Benchmark for cubic SrHfO3

Lattice constant a: calculated: DFT-r2SCAN 4.106 Å; DFT (LDA) 4.064 Å; DFT-PBE 4.139 Å; DFT-PBEsol 4.096 Å | lab: 4.08 Å (perovskite, cubic perovskite cell)
Band gap: calculated: r2SCANh 5.23 eV; GW (G0W0 from PBE) 5.48 eV; GW (G0W0 from LDA) 5.79 eV; DFT-PBE 3.76 eV; GW (G0W0 from PBEsol) 5.50 eV; LDA (VWN) 3.60 eV; r2SCAN+rVV10 4.32 eV; PBE0 6.11 eV; DFT-r2SCAN 4.34 eV; GW (G0W0 from r2SCAN) 6.07 eV; DFT (LDA) 3.63 eV; LDA+U 3.60 eV; DFT-PBEsol 3.69 eV; mBJ 5.21 eV | lab: 6.1 eV (cubic perovskite)